Simulation summary

a 6-layer stack of BN in Ab Ca Ab Bc Ab Bc stacking, sites lettered from the bottom, anions in capitals | r2SCAN+rVV10 (remark: not checked against measurements) | layer 5 contribution to the CBM (layers counted from the bottom): 14 % | layer 6 contribution to the CBM (layers counted from the bottom): 4 %